{"compound": "cubic BN (F-43m) with Si on 6.25% of the B sites (5.3×10²¹ cm⁻³)", "system": "periodic array of neutral dopants, at the undoped r2SCAN lattice, no spin-orbit coupling", "method": "LAK on r²SCAN geometries", "remark": "the same calculation in HSE06 missed its lab check", "computed Δ(E_C − E_V) on doping for the host-like band edges [eV]": -0.387}
{"compound": "amorphous Si₂N₂O surface with 1.7 NH₂/nm², 3.4 OH/nm² and 3.4 NH/nm²", "system": "etch step (*N)(*O)2SiF + HF(g) → (*N)(*O)SiF2 + *OH (HF breaking the Si-O back bond), Si bound before reaction to one F (1.59 Å), two O (1.62 and 1.62 Å) and one N (1.70 Å), of which the 1.62 Å bond breaks, 1.18 nm² in-plane cell", "method": "HSE06-D3(BJ)//r²SCAN+rVV10", "remark": "not checked against measurements; its edge-sharing tetrahedra may be unusually reactive; one patch of a glass that a learned potential made; one site of one small amorphous model; the surface is metastable, as it has a lower form", "energy change on forming the product from the separated reactants [eV]": -0.31}
{"compound": "GaP", "system": "substitutional Pt impurity at the Ga site, charge -2, spin 1/2, about Cs symmetry, nucleus: P with 4 Ga at 2.36 to 2.38 Å, 6.03 Å from the atom with the most spin", "method": "r²SCAN on HSE06 geometries", "net spin within the atom's Voronoi cell [electrons]": 0.016}
{"compound": "hydrogen-covered (0001) face of 4H-SiC with bilayer-height steps", "system": "band of the bend of CH bonded to three Si (mixed with the antisymmetric Si-C stretch of CH bonded to three Si; 4 modes per cell) at the reacting site before the step H* + H* → H2(g) (at two neighbouring atoms of a step's edge (C-H and C-H); with very narrow terraces), cell covering 2.6 square nanometres", "method": "r²SCAN+rVV10", "mean harmonic wavenumber weighted by IR intensity [cm⁻¹]": 957, "harmonic frequency with H replaced by D [cm⁻¹]": 812}
{"compound": "1L-In₂Te₃ (α-In₂Se₃ type)", "system": "six-coordinated metals, centred central anion, AbCaB sequence, ferroelectric-phase cell", "method": "DFT (r2SCAN)", "remark": "not checked against measurements", "energy relative to the polar form [meV per 5-atom cell]": 268.95}
{"compound": "N-terminated ε-TaN(101̄1) with subsurface interstitial O", "system": "O coverage 9.5 atoms/nm² (8 per cell), most weakly bound atom at its most stable site 2.15–4.3 Å below the surface, the rest staying adsorbed", "method": "rev-vdW-DF2", "remark": "the layer reconstructs the surface, and other reconstructions may be lower; a whole plane shifted sideways, so it may depend on the slab's size; metastable, as a structure with a displaced host atom lies lower", "vibrational wavenumber of O in the frozen host (lowest of its three modes) [cm⁻¹]": 586, "O vib. freq. (fixed host, 2nd highest of 3 modes) [cm⁻¹]": 659, "highest of the three vibrational frequencies of O (host atoms fixed) [cm⁻¹]": 686}
{"compound": "WSe₂", "space_group": "No. 194", "system": "2H, uniaxial tensile stress along [101̄0]", "method": "r²SCAN+rVV10", "minimum W–Se distance at maximum stress among atoms that are neighbors in the unstrained crystal [Å]": 2.52, "maximum W–Se bond length at peak stress (bonds as defined in the unstrained crystal) [Å]": 2.90}
{"compound": "AlN", "system": "defect pair of a substitutional Zr impurity at the Al site and a vacancy on the Al sublattice, charge 0, spin 1, about Cs symmetry, nucleus: Zr with 5 N at 1.95 to 2.57 Å, part of the defect, 4.27 Å from the atom with the most spin", "method": "DD-PBE0 on HSE06 geometries", "remark": "the isotropic part lacks core polarization", "⁹¹Zr anisotropic hyperfine coupling constant b (A∥ = a + 2b) [MHz]": -0.25}
{"compound": "amorphous InGaO_x (In/Ga = 2/1)", "system": "O atom (bonded to 2 In and 2 Ga; 2.43 Å from the defect) at interstitial H (charge +1; as a hydroxyl; nearest metals In at 2.5 Å, In at 2.6 Å, In at 2.8 Å, Ga at 2.8 Å and In at 3.1 Å)", "method": "LAK on r²SCAN geometries", "remark": "such values missed their lab check; a learned potential made the glass", "¹⁷O quadrupolar coupling constant C_Q [MHz]": -2.21}
{"compound": "adsorbed Al(CH₃)₃ splitting into adsorbed Al(CH₃)₂ and adsorbed CH₃ on the Al-terminated (100) facet of RuAl, precovered with 1.9 PF₃ nm⁻²", "system": "1.07 nm² of surface per periodic cell", "method": "harmonic transition-state theory on optB88-vdW//rev-vdW-DF2", "remark": "the same calculation in rev-vdW-DF2 missed its lab check on clean surfaces' barriers", "log10 of the reverse reaction rate per site in s⁻¹ at unit coverages and 300 °C": 8.8, "log10 of the reactive sticking probability at 300 °C, assuming no blocking by the layer": 0.0}
{"compound": "MoN", "space_group": "No. 62", "system": "Feᵢ migration, setting with b shortest and a longest", "method": "optB86b-vdW on r²SCAN geometries", "magnetic moment of Fe at the transition state [μB]": 0.32}
{"compound": "amorphous In-Ga-Zn oxide (In:Ga:Zn = 2:1:3)", "system": "O atom (bonded to 1 In and 2 Ga; 3.72 Å from the defect) at interstitial H (charge -1; as a hydroxyl; nearest metals Ga at 2.3 Å, In at 2.7 Å, Zn at 2.7 Å, In at 2.9 Å and In at 3.0 Å)", "method": "DFT (r2SCAN)", "remark": "such values missed their lab check; a learned potential made the glass; the structure isn't a minimum in HSE06; it may ionize in a larger cell; metals trap two of the electrons, and in HSE06 such forms are almost never as stable as charge +1", "¹⁷O quadrupolar coupling constant C_Q [MHz]": 3.76, "η_Q": 0.28}
{"compound": "HfF4(-111)", "system": "reaction Hf* + 4 F* + H2(g) → Hf vacancy + HfHF3(g) + HF(g) at a top Hf atom (originally bonded to 6 F), 1.78 nm² cell", "method": "r²SCAN+rVV10", "remark": "this method missed its lab check on which materials etch", "net reaction energy per atom removed [eV]": 5.12}
{"compound": "β-phase Ga₂O₃(010) surface after hydroxylation, with areal densities of 5.8 nm⁻² for terminal OH and 5.8 nm⁻² for bridging OH", "system": "reaction O-In(acac)2* + H2O → O-In(OH)(acac)* + Hacac (co-reactant's ligand exchange; following O-H* + In(acac)3 → O-In(acac)2* + Hacac; the grafted In is bonded to one O and two OH of the surface), cell cross-section 1.37 nm² parallel to the surface", "method": "transition-state theory on RPBE//r²SCAN+rVV10", "remark": "r2SCAN+rVV10 missed its lab check on barriers; a higher saddle may lie on the way; a lower path may exist; the barrier may be largely the molecule's release from another site; the reference surface relaxed to a lower form; this method's largest rise lies between other states", "common logarithm of the rate constant in s⁻¹ for the adsorbed reactant to cross the barrier at 300 °C": -0.4, "common logarithm of the rate constant in s⁻¹ for the adsorbed reactant to cross the barrier at 400 °C": 1.6}
{"compound": "reaction Ir(acac)(CO)₂* → Ir(acac)(CO)* + CO* on Ir(100)", "system": "acac: acetylacetonate", "method": "RPBE//rev-vdW-DF2", "remark": "the barrier may be too low, as DFT didn't follow the whole path; it probably has a faster way to split; the top lies below the separated reactants or products", "activation energy (E_a) relative to the adsorbed reactant state [eV]": -0.42, "TS energy vs. gas-phase reactant [eV]": -1.45}
{"compound": "rutile SnO₂", "space_group": "No. 136", "system": "substitutional Co impurity at the Sn site, minimum-energy configuration at every charge state", "method": "hybrid DFT (HSE06)", "remark": "the supercell may bias an open shell's anisotropy; not checked against measurements", "formation energy relative to the unstrained crystal at -1.5% hydrostatic volume strain, defect charge 0 [meV]": -210, "formation energy relative to the unstrained crystal at +1.5% hydrostatic volume strain, defect charge 0 [meV]": 196, "ΔE_form (-2% biaxial strain, (001) plane, q = 0) [meV]": -339, "ΔE_form (+2% biaxial strain, (001) plane, q = 0) [meV]": 269, "ΔE^f (q = 0, σ ∥ [100], ε = -1%) [meV]": -32, "ΔE^f (q = 0, σ ∥ [100], ε = +1%) [meV]": 32}
{"compound": "non-crystalline In–Ga–Zn oxide with [In]:[Ga]:[Zn] = 1:3:6", "system": "Ga atom (neighbours O at 1.80, 1.81, 1.85 and 1.86 Å; nearest metal Zn at 2.97 Å; 2.17 Å from the defect) at interstitial H (charge +1; as a hydroxyl; nearest metals Ga at 2.2 Å, Zn at 2.3 Å, Zn at 2.3 Å, Zn at 2.7 Å and Zn at 2.8 Å)", "method": "HSE06 on r²SCAN geometries", "remark": "such values missed their lab check; a learned potential made the glass; includes a lasting rearrangement of the glass", "⁷¹Ga quadrupolar coupling constant C_Q [MHz]": 10.2, "η_Q": 0.78}
{"compound": "Si3Ge (P-4m2) with Zn on 6.25% of the Ge sites (7.5×10²⁰ cm⁻³)", "system": "ordered alloy, periodic array of neutral dopants, at the undoped r2SCAN lattice, no spin-orbit coupling", "method": "LAK on r²SCAN geometries", "remark": "the same calculation in HSE06 missed its lab check", "Drude optical mass parallel to c for the rigid valence bands of the undoped host with the same number of holes [m_0]": 0.390, "Drude optical mass transverse to c for the rigid valence bands of the undoped host with the same number of holes [m_0]": 0.388}
{"compound": "a-Al₂O₃-coated a-InGaZn₄O₇", "system": "O atom (bonded to 1 Al at 1.80 Å, 1 Ga at 1.90 Å and 2 Zn at 2.01 to 2.19 Å; 2.6 Å from the defect's centre; 0.4 Å into the amorphous Al2O3 from the interface) at an O vacancy with added N (charge +2; spin moment 1 μB; 0.6 Å into the amorphous InGaZn4O7 from the interface) in a stack", "method": "hybrid DFT (HSE06)", "remark": "one small model of the interface; includes a wider rearrangement of the stack", "oxygen partial atomic charge (IAO scheme, ground state) [e]": -1.03}
{"compound": "monoclinic ZrO2", "space_group": "P21/c", "system": "La on Zr's site next to Y on Zr's site, charge -1, spin 1/2, about C1 symmetry, nucleus: Zr with 7 O at 2.02 to 2.37 Å, 2.08 Å from the atom with the most spin", "method": "DD-PBE0 on HSE06 geometries", "remark": "this charge is never the stable one; the isotropic part is numerically unsure by about 3 MHz; the isotropic part lacks core polarization", "a_iso(⁹¹Zr) [MHz]": 14.7}
{"compound": "tetragonal PbTiO₃", "system": "substitutional Cd impurity at the Ti site", "method": "hybrid DFT (HSE06)", "remark": "the host's gap is unsure", "(0/2-) charge transition level above the VBM [eV]": 0.30, "(0/2-) charge transition level below the CBM [eV]": 2.82}
{"compound": "β-Si3N4(0001) with 6.0 OH and 6.0 NH per nm²", "system": "Cl atom (bonded to Ta; accepting 2 H bonds from O; one of 5 alike) of intact adsorbed TaCl5, coverage 0.67 per nm²", "method": "r²SCAN ΔSCF on r²SCAN+rVV10 geometries", "remark": "not checked against measurements; the surface is metastable, as it has a lower form; a bond of the surface opens", "Cl 2p3/2 CLS relative to gas-phase TaCl₅ (Cl bonded to Ta, averaged over 5 atoms) [eV]": -1.80, "ΔE_IS(Cl 2p3/2) relative to Cl bonded to Ta in gaseous TaCl₅, averaged over 5 such Cl atoms [eV]": -0.95, "screening contribution to the Cl 2p3/2 CLS with respect to Cl bonded to Ta in TaCl₅(g), averaged over 5 such reference atoms [eV]": -0.85}
{"compound": "a 2-atom Co cluster on α-cristobalite SiO2(101) with 2.4 OSiMe3 and 2.4 OH per nm²", "system": "lowest form found, unreacted with the surface", "method": "HSE06+D3(BJ)//r²SCAN+rVV10", "remark": "the same calculation in r2SCAN+rVV10 missed its lab check; may include a change of the surface itself; an atom lies within the surface; rests on an intact structure that is metastable against reacting with the surface", "energy gain per atom on clustering of isolated adatoms (positive if clustering is favourable) [eV]": 0.64, "E_detach (one atom to an isolated adatom) [eV]": 1.27}
{"compound": "amorphous HfO₂ with a surface fluorine density of 6.7 nm⁻²", "system": "O atom (in CHO2; bonded to C, and to Hf of the surface; one of 2 alike) of reacted HCOOH (split into CHO2 (on Hf) and H (on O)), areal coverage of 0.84 per square nanometer", "method": "r²SCAN on r²SCAN+rVV10 geometries", "remark": "one small patch, and a learned potential made the glass; the surface is metastable, as it has a lower form; other products may be lower", "ground-state QTAIM charge of O [e]": -1.26, "Bader charge on core-ionised O, counting the hole's positive charge [e]": -0.73, "adsorbate Bader electron gain in the core-hole state (overstates charge transfer)": 0.18, "range of initial-state O 1s core-level shifts among like atoms (max − min) [eV]": 0.08}
{"compound": "the reaction Rh(Me-amd)(CO)2* + O* → Rh(Me-amd)(CO)* + CO2* on Rh(111)", "system": "Me-amd: N,N'-dimethylacetamidinate", "method": "harmonic transition-state theory on optB88-vdW//rev-vdW-DF2", "remark": "the same calculation in rev-vdW-DF2 missed its lab check on barriers; a ligand is bound by another atom than usual; the saddle is only one stage's, and another may be higher; DFT didn't follow the whole path", "log10 of the forward rate constant in s⁻¹ at 200 °C, per site at unit coverages": -2.7, "log10 of the forward rate constant in s⁻¹ at 300 °C, per site at unit coverages": 0.2, "log10 of the forward rate constant in s⁻¹ at 400 °C, per site at unit coverages": 2.2}
{"compound": "amorphous GaZnO_x (Ga/Zn = 2/1)", "system": "O atom (bonded to 2 Ga and 1 Zn; 3.49 Å from the defect) at interstitial H (charge -1; as a hydroxyl; nearest metals Ga at 2.5 Å, Zn at 2.5 Å, Zn at 2.5 Å, Ga at 3.0 Å and Ga at 3.0 Å)", "method": "LAK on r²SCAN geometries", "remark": "such values missed their lab check; a learned potential made the glass; metals trap two of the electrons; includes a lasting rearrangement of the glass", "¹⁷O quadrupolar coupling constant C_Q [MHz]": 3.13}
{"compound": "RhAl(001)/PbZr₀.₅Ti₀.₅O₃(001)/RhAl(001) capacitor (P4mm film, Rh-terminated electrodes) under short-circuit boundary conditions", "system": "16 cation planes thick, ending in (Zr,Ti)O2 below and PbO above, ordered alloy, CsCl-type RhAl strained to fit the film, abrupt single-domain model, polarized away from the top interface", "method": "r²SCAN+rVV10", "remark": "not checked against measurements; the electrode is strained by up to 5.2%", "mid-film strain along the film normal, referenced to bulk with identical in-plane lattice constants [%]": -1.2}
{"compound": "O vacancy near the interface of a-Al₂O₃ on ML MoS₂", "system": "in a-Al₂O₃, 3.8 Å from interface 2, site bonded to 3 Al, E_F at the monolayer MoS₂ VBM, referenced to molecular O₂", "method": "HSE06+D3(BJ)", "remark": "one site in one model; not checked against measurements", "defect formation energy in charge state 0 [eV]": 6.64}
{"compound": "the gas-phase dissociation MoCpH(CO) → MoH(CO) + Cp", "method": "CCSD(T)//ωB97X-D3(BJ)", "remark": "not checked against measurements; some of this molecule's thresholds have a large triples correction", "bond cleavage energy at 0 K [eV]": 4.25}
{"compound": "BCl₃ on an otherwise clean Ru(101̄0) surface", "system": "molecular adsorption, coverage 1.09 nm⁻²", "method": "rev-vdW-DF2", "remark": "at best metastable, as a reacted form is lower in r2SCAN+rVV10", "shortest B_ads–Ru_surf bond distance [Å]": 2.13}
{"compound": "bilayer of GaSe-type Ga2SSe (S-Ga-Ga-Se from the bottom) on ZrS2 in AbC BccB stacking", "system": "stacking listed bottom to top, anions in uppercase, layers strained to a common in-plane lattice constant", "method": "HSE06 on r²SCAN+rVV10 geometries", "remark": "not checked against measurements", "valence band edge vs. the vacuum level above the top surface (at 0.17 of the way along Γ→K) [eV]": -6.354, "wavefunction weight on layer 1 from the bottom at the valence band edge E_v [%]": 9, "wavefunction weight on layer 2 from the bottom at the valence band edge E_v [%]": 91, "CBM at M vs. vacuum (top surface) [eV]": -4.897, "proportion of the conduction-band-edge state localised in layer 1 from the bottom [%]": 99, "proportion of the conduction-band-edge state localised in layer 2 from the bottom [%]": 1}
{"compound": "SiFI* → SiF* + I* on the Si-terminated Mo₅Si₃(110) surface", "method": "optB88-vdW//rev-vdW-DF2", "remark": "the same calculation in rev-vdW-DF2 missed its lab check", "activation energy (E_a) relative to the adsorbed reactant state [eV]": 0.30}